Computed values

(101) facet of SiO2 in the α-cristobalite phase capped with 4.9 F per nm², Sn atom (bonded to 4 N) of intact adsorbed Sn(NMe2)4, θ = 0.61 nm⁻² by r²SCAN on r²SCAN+rVV10 geometries -> Sn Bader charge (ground state) 2.06 e, Bader charge of Sn with the core hole (hole charge included) 2.25 e, Bader electrons gained by the adsorbate upon core-hole creation (overestimates the charge transfer) 0.08
AlN [P63mc], cleavage through a sheet of Sn on Al sites in the (10-10) plane, wurtzite structure, 1.62 Sn per nm² or 1 per 4 primitive cells of the plane, neutral cell, cut between atomic planes 1.79 Å apart, with Al and N outermost on both sides, with Sn in the crystal before cleaving by r2SCAN -> net Bader charge of tin 1.54 e, minimum Sn-N distance 2.108 Å, magnetic moment on the Sn atom 0.18 μ_B, length increase ΔL perpendicular to the sheet 0.09 Å
amorphous Cu50Zr50 with one Zr atom replaced by Sn, mean across local environments, one per site by r2SCAN (remark: a learned potential made the glass) -> Sn Bader charge -0.54 e, Bader volume of Sn 23.7 Å3, local magnetic moment of Sn 0 μ_B, d_NN of Sn 2.70 Å
added Sn atom in a-Ru72B28, starting positions at the largest voids, after relaxation, mean over sites by r2SCAN (remark: a learned potential made the glass) -> Q_B(Sn) at the TS of the lowest-E_a hop 0.69 e, volume assigned to tin by Bader partitioning at the transition state of the lowest-activation-energy hop 15.2 Å3, on-site magnetic moment of tin at the saddle point of the lowest-activation-energy hop 0 μ_B, Sn nearest-neighbor distance in the transition state of the easiest hop 2.50 Å
TiSi [Pnma], Sn migration by the vacancy mechanism, on Si's site, paired with a vacancy of Si, axes b < c < a by r2SCAN -> Bader charge on Sn at the saddle point -0.91 e, m_Sn at the TS 0 μ_B, saddle-point relaxation volume 15.6 Å3, shortest Sn–Si separation in the transition-state geometry 2.54 Å, shortest Sn–Ti separation in the transition-state geometry 2.62 Å
alpha-SnO [P4/nmm], N on O's site next to a vacancy of O, charge -1 by r2SCAN -> ⟨q_Bader⟩ over 2 Sn atoms at 1.7 Å from the defect centre 1.01 e, Bader charge of one O atom 2.9 Å from the defect center -1.32 e, Bader charge of one O atom 3.0 Å from the defect center -1.31 e, ⟨q_Bader⟩ over 2 Sn atoms at 3.1 Å from the defect centre 0.88 e, ⟨q_Bader⟩ over 2 O atoms at 3.1 Å from the defect centre -1.32 e, ⟨q_Bader⟩ over 2 Sn atoms at 3.2 Å from the defect centre 1.25 e
cubic AlNi [No. 221], Sn diffusing by the vacancy mechanism, from substitutional Sn on the Ni sublattice plus an Ni vacancy, the most stable pair having Sn on an Al site by r2SCAN -> tin Bader net charge in the minimum-energy state -0.22 e, Sn magnetic moment in the lowest-energy configuration 0 μ_B, relaxation volume in the lowest-energy state 10.6 Å3, shortest Sn–Ni interatomic distance in the most stable configuration 2.51 Å, shortest Sn–Al interatomic distance in the most stable configuration 2.78 Å
trigonal V2N [No. 162], Sn diffusing interstitially by r2SCAN -> Bader charge on Sn at the saddle point -0.86 e, m_Sn at the TS 0 μ_B, saddle-point relaxation volume 25.9 Å3, shortest Sn–V separation in the transition-state geometry 2.35 Å, shortest Sn–N separation in the transition-state geometry 2.79 Å
cubic RuSi [No. 221], Sn diffusing by the vacancy mechanism, substitutional on the Si site, paired with V_Si by r2SCAN -> tin Bader net charge in the minimum-energy state 0.79 e, Sn magnetic moment in the lowest-energy configuration 0 μ_B, relaxation volume in the lowest-energy state 2.8 Å3, shortest Sn–Ru interatomic distance in the most stable configuration 2.58 Å, shortest Sn–Si interatomic distance in the most stable configuration 2.95 Å